Calculated properties

When the gas-phase electron-impact dissociative ionization InCl₃(OH₂) + e⁻ → Cl⁺ + InCl₂(OH₂) + 2e⁻ is calculated with r²SCAN-D4//ωB97X-D3(BJ) (remark: not checked against measurements), the thermochemical threshold at 0 K is 16.80 eV. When gas-phase Ni(CO)₂(N₂)⁺ production via e⁻ + Ni(CO)₃(N₂) → Ni(CO)₂(N₂)⁺ + CO + 2e⁻ is calculated with B2GP-PLYP-D3(BJ)//ωB97X-D3(BJ) (remark: not checked against measurements; the double hybrid and the other functionals disagree), the thermochemical threshold at 0 K is 10.78 eV. When the gas-phase DI channel e⁻ + RhO₂ → 2e⁻ + RhO⁺ + O is calculated with B2GP-PLYP-D3(BJ)//ωB97X-D3(BJ) (remark: not checked against measurements), the thermochemical threshold at 0 K is 13.45 eV. When the gas-phase dissociative ionization e⁻ + SiH3(nPr) → SiH3 + nPr⁺ (rearranged) + 2 e⁻ is calculated with r²SCAN-D4//ωB97X-D3(BJ) (remark: not checked against measurements), the thermochemical threshold at 0 K is 10.51 eV. We ran B2GP-PLYP-D3(BJ)//ωB97X-D3(BJ) on the gas-phase dissociative ionization e⁻ + Mn(MeCp)(CO) → Mn(MeCp) + CO⁺ + 2 e⁻ (remark: not checked against measurements; spin-contaminated) and found that its thermochemical threshold at 0 K is 14.36 eV. We ran CCSD(T)//ωB97X-D3(BJ) on the gas-phase ion-pair formation e⁻ + TeH(NEtMe) → TeH⁻ + NEtMe⁺ (rearranged) + e⁻ (remark: not checked against measurements) and found that its thermochemical threshold at 0 K is 4.91 eV. We ran PBE0-D3(BJ)//ωB97X-D3(BJ) on the gas-phase dissociative electron attachment e⁻ + SiMe3(CF3) → SiMe2(CF3) + CH3⁻ (remark: not checked against measurements) and found that its thermochemical threshold at 0 K is 3.93 eV. We ran CCSD(T)//ωB97X-D3(BJ) on the gas-phase dissociative ionization e⁻ + SnCl(OMe) → Sn(OMe) + Cl⁺ + 2 e⁻ (remark: not checked against measurements) and found that its thermochemical threshold at 0 K is 17.06 eV. When the gas-phase electron-impact dissociative ionization V(O)H₃ + e⁻ → O⁺ + VH₃ + 2e⁻ is calculated with ωB97M-V//ωB97X-D3(BJ) (remark: not checked against measurements; unsure, as CCSD(T) disagrees), the thermochemical threshold at 0 K is 19.59 eV. When the gas-phase electron-impact dissociative ionization ZrCl₃Br + e⁻ → Br⁺ + ZrCl₃ + 2e⁻ is calculated with CCSD(T)//ωB97X-D3(BJ) (remark: not checked against measurements), the thermochemical threshold at 0 K is 15.87 eV. When dissociative electron attachment to gas-phase Ru(CO)(PF₃) producing Ru(CO)⁻ and PF₃ is calculated with B2GP-PLYP-D3(BJ)//ωB97X-D3(BJ) (remark: not checked against measurements; a ground state's spin is unsure; spin-contaminated), the thermochemical threshold at 0 K is 0.93 eV. When the gas-phase dissociative ionization e⁻ + RuCpEt(CO)2 → RuCp(CO)2⁺ + C2H5 + 2 e⁻ is calculated with PBE0-D3(BJ)//ωB97X-D3(BJ) (remark: not checked against measurements), the thermochemical threshold at 0 K is 9.06 eV. We ran ωB97M-V//ωB97X-D3(BJ) on the gas-phase dissociative ionization e⁻ + AlHF → AlF + H⁺ + 2 e⁻ (remark: not checked against measurements) and found that its thermochemical threshold at 0 K is 14.67 eV. We ran B2GP-PLYP-D3(BJ)//ωB97X-D3(BJ) on the gas-phase electron-impact dissociative ionization HOCH₂CH₂OH + e⁻ → H⁺ + HOCHCH₂OH + 2e⁻ (parent molecule: ethylene glycol) (remark: this method's mean absolute error is over its lab check's limit) and found that its thermochemical threshold at 0 K is 17.48 eV. We ran PBE0-D3(BJ)//ωB97X-D3(BJ) on the electron-induced ion-pair dissociation of gaseous ZrF₄(NH₃) into NH₃⁺ and ZrF₄⁻ (remark: not checked against measurements) and found that its thermochemical threshold at 0 K is 10.38 eV. We ran B2GP-PLYP-D3(BJ)//ωB97X-D3(BJ) on the gas-phase dissociative ionization e⁻ + nOctSH → CH3CH2CH2CH2CH2CH2CH2CH2 + SH⁺ + 2 e⁻ (parent molecule: 1-octanethiol) (remark: not checked against measurements) and found that its thermochemical threshold at 0 K is 13.35 eV. When the gas-phase ion-pair formation e⁻ + SiBr2I → SiBr2⁺ + I⁻ + e⁻ is calculated with ωB97M-V//ωB97X-D3(BJ) (remark: not checked against measurements), the thermochemical threshold at 0 K is 7.59 eV. When the gas-phase dissociative electron attachment e⁻ + CuCp(PMe3) → Cu(PMe3)⁻ (as loosely held pieces) + Cp is calculated with PBE0-D3(BJ)//ωB97X-D3(BJ) (remark: not checked against measurements), the thermochemical threshold at 0 K is 3.06 eV. We ran r²SCAN-D4//ωB97X-D3(BJ) on the gas-phase dissociative electron attachment e⁻ + Sn(SMe)4 → Sn(SMe)3 + SMe⁻ (remark: not checked against measurements) and found that its thermochemical threshold at 0 K is 0.90 eV. When the gas-phase electron-impact dissociative ionization ZrH₃Cl + e⁻ → Cl⁺ + ZrH₃ + 2e⁻ is calculated with r²SCAN-D4//ωB97X-D3(BJ) (remark: not checked against measurements), the thermochemical threshold at 0 K is 18.33 eV. We ran CCSD(T)//ωB97X-D3(BJ) on the gas-phase ion-pair formation e⁻ + BMe(NEt2) → BMe⁺ + NEt2⁻ + e⁻ (remark: not checked against measurements) and found that its thermochemical threshold at 0 K is 12.16 eV. When the gas-phase dissociative electron attachment e⁻ + InH(NMe2)2 → In(NMe2)2 + H⁻ is calculated with PBE0-D3(BJ)//ωB97X-D3(BJ) (remark: not checked against measurements), the thermochemical threshold at 0 K is 2.21 eV. When the gas-phase dissociative electron attachment e⁻ + GeMeCl → GeCl + CH3⁻ is calculated with B2GP-PLYP-D3(BJ)//ωB97X-D3(BJ) (remark: not checked against measurements), the thermochemical threshold at 0 K is 2.72 eV. When the dissociative attachment process e + PbOF₂ → O⁻ + PbF₂ in the gas phase is calculated with CCSD(T)//ωB97X-D3(BJ) (remark: not checked against measurements), the thermochemical threshold at 0 K is -0.81 eV. We ran CCSD(T)//ωB97X-D3(BJ) on the gas-phase ion-pair formation e⁻ + ZnMe(SH) → Zn(SH)⁻ + CH3⁺ + e⁻ (remark: not checked against measurements) and found that its thermochemical threshold at 0 K is 11.25 eV. When gas-phase C₂H⁺ production via e⁻ + HC₃N → C₂H⁺ + CN + 2e⁻ (parent molecule: cyanoacetylene) is calculated with r²SCAN-D4//ωB97X-D3(BJ), the thermochemical threshold at 0 K is 17.91 eV. We ran CCSD(T)//ωB97X-D3(BJ) on the gas-phase dissociative electron attachment e⁻ + CH2FCF2 → CH2=CF2 + F⁻ (parent molecule: 1,1,2-trifluoroethyl radical) (remark: not checked against measurements) and found that its thermochemical threshold at 0 K is -1.44 eV. We ran ωB97M-V//ωB97X-D3(BJ) on CBr(g) + e⁻ → C(g) + Br⁻(g) (remark: not checked against measurements) and found that its thermochemical threshold at 0 K is 0.08 eV. When the gas-phase ion-pair formation e⁻ + Sn(OH)(acac) → Sn(acac)⁺ + OH⁻ + e⁻ (acac: acetylacetonato) is calculated with PBE0-D3(BJ)//ωB97X-D3(BJ) (remark: not checked against measurements), the thermochemical threshold at 0 K is 7.97 eV. We ran ωB97M-V//ωB97X-D3(BJ) on the dissociative attachment process e + MoOF → O⁻ + MoF in the gas phase (remark: not checked against measurements; unsure, as CCSD(T) disagrees) and found that its thermochemical threshold at 0 K is 4.85 eV. When the gas-phase ion-pair formation e⁻ + WCl5(NEtMe) → WCl4(NEtMe)⁺ + Cl⁻ + e⁻ is calculated with ωB97M-V//ωB97X-D3(BJ) (remark: not checked against measurements), the thermochemical threshold at 0 K is 6.29 eV. We ran ωB97M-V//ωB97X-D3(BJ) on the dissociative attachment process e + TaOI₂ → O⁻ + TaI₂ in the gas phase (remark: not checked against measurements; a ground state's spin is unsure) and found that its thermochemical threshold at 0 K is 6.63 eV.